Computed values

Calculations on a 6-atom Sn cluster on Si(100)-(2×1), with one H on each dimer atom (lowest form found, unreacted with the surface) with HSE06+D3(BJ)//r²SCAN+rVV10 (remark: the same calculation in r2SCAN+rVV10 missed its lab check; includes a change of depth between the clusters; rests on an intact structure that is metastable against reacting with the surface) yield a fragmentation energy, N → 4 + 2 atoms, both fragments adsorbed of 2.78 eV.
With r²SCAN+rVV10, we obtain for Ni_6/β-Si3N4(10-10) with surface NH2 and NH densities of 4.5 and 4.5 nm⁻², respectively (best structure from the search, no reaction with the substrate) (remark: this method missed its lab check; an atom lies within the surface; rests on an intact structure that is metastable against reacting with the surface) a fragmentation energy, N → 4 + 2 atoms, both fragments adsorbed of 2.19 eV.